NbRuRhCu in P4mm, on the lattice of NbRuRhAl; WC; DOS near EF (about ±0.2 eV) 0.645 states/eV per atom; Fermi-surface average of vF 3.484 10⁵ m/s
β-LiAl in Fd-3m; DFT-LDA; DOS near EF (about ±0.2 eV) 0.180 states/eV per atom; Fermi-surface average of vF 5.555 10⁵ m/s
RuWN in P4/nmm, on the lattice of ZrWN; LAK; DOS near EF (about ±0.2 eV) 0.908 states/eV per atom
C2NbTaV in R3m; DFT (r2SCAN); DOS near EF (about ±0.2 eV) 0.370 states/eV per atom; orientationally averaged unscreened plasma frequency 4.933 eV; ωp (basal plane) 4.712 eV; Drude plasma energy ħω_p along the c axis 5.347 eV; (ρλ)_avg over directions 12.47 10⁻¹⁶ Ω m²; ρλ perpendicular to the c-axis 13.36 10⁻¹⁶ Ω m²
AuTa in P4/mmm; SCAN; DOS near EF (about ±0.2 eV) 0.576 states/eV per atom; Fermi-surface average of vF 7.123 10⁵ m/s
RhTe in P63/mmc; DFT (PBE); DOS near EF (about ±0.2 eV) 0.715 states/eV per atom
nickel monoboride in Cmcm; DFT (PBEsol); DOS near EF (about ±0.2 eV) 0.285 states/eV per atom; Fermi-surface average of vF 4.538 10⁵ m/s; orientationally averaged unscreened plasma frequency 4.954 eV; (ρλ)_avg over directions 10.90 10⁻¹⁶ Ω m²
AlCuTiW in F-43m; DFT (r2SCAN); DOS near EF (about ±0.2 eV) 0.779 states/eV per atom; Fermi-surface average of vF 2.140 10⁵ m/s; Hill shear modulus 52.25 GPa; E_VRH 141.6 GPa; elastic constant C11 206.2 GPa; elastic constant C12 140.6 GPa